| Formula | Symmetry | Case | Functional | Remark | D(E) averaged from about 0.2 eV below to about 0.2 eV above EF [states/eV per atom] |
|---|---|---|---|---|---|
| InRhHf4 | P4/mmm, no. 123 | - | r2SCAN | - | 0.608 |
| MgZn2-type Mg2Ba | - | (10-10) face, 11.3 Å film | N12 | - | 0.969 |
| In2La3Ge | P-3m1, no. 164 | (10-10) face, 4.7 Å film | AM05 | - | 1.419 |
| Au2Sn3 | P63/mmc | (0001) surface, 19.7 Å film | SG4 | doubtful | 0.437 |